Calculated properties

Calculations on the (010) surface plane of monoclinic Mg2CdZnSe4 in Cm (6.3 Å thick film) with HSE06 hybrid DFT yield an E_surf of 0.4 J m⁻².

Calculations on rhombohedral Sc2TeSe in R-3m with PET-OMAD-S (machine-learned potential) yield an incompressibility of 77 GPa.